Computed values

## Mg6SeS5 (#12), Cr_Mg center, on the 4i (0.26, 0, 0.75) site
hybrid DFT (HSE06) results
transition level above valence band (+1/0): 1.55 eV
transition level below conduction band (+1/0): 1.98 eV
transition level above valence band (0/-1): 3.01 eV
transition level below conduction band (0/-1): 0.53 eV